Calculated properties

BiPd5Zn (space group No. 123), Sb_Bi defect, substituted fraction x = 1/4 by r2SCAN+SOC => substitution energy -0.8 eV
Al2LaPt3 (space group No. 191) by TM => density of states within about 0.4 eV of the Fermi energy 0.398 states/eV per atom
AlMgPt2 (space group No. 123), (110) surface, slab thickness = 4.1 Å by GGA-PBEsol => density of states within about 0.2 eV of the Fermi energy 0.453 states/eV per atom
Ca5Ir3O12 (space group P-62m), Sn substituting for Ir, 1 in 6 by HSE => substitution energy -2.7 eV
Au3Sb2 (space group No. 166), (11-20) surface, slab thickness = 4.0 Å by vdW-DF3-opt1 => computed bandgap 0.0 eV
Co3SnTa2 (space group No. 194), (10-10) surface, slab thickness = 4.3 Å by r²SCAN => γ_surf 2.9 J m⁻²
KNbO4Rb2 (space group No. 121), Ba_K defect, substituted fraction x = 1/4 by LDA (remark: doubtful) => cell spin magnetic moment 0.000 Bohr magnetons, maximum spin magnetic moment on a single atom 0.000 Bohr magnetons
Se3SrZr (space group No. 62), (010) surface, slab thickness = 5.9 Å by GGA-PBEsol => electron affinity χ 4.3 eV
Cd2Pt2SiGe (space group Pmc21) by r²SCAN => calculated density 11.35 g/cm3, ⟨d_NN⟩ 2.604 angstrom, unit-cell parameter a 3.855 angstrom, lattice constant b 8.052 angstrom, lattice parameter c 6.746 angstrom, mean Si–neighbor distance (4 nearest neighbors) 2.485 angstrom
B2 AlDy by GGA-PBEsol => ΔH_f -0.4 eV/atom
Hg3Se4Zn (space group No. 8) by r²SCAN => Θ_D (elastic) 161.3 K
La3SeO3 (space group R-3), neutral O vacancy, 28-atom cell, from the pure elements by MS-PBEl (remark: doubtful: it includes the strain energy of another functional's geometry) => E_f 6.2 eV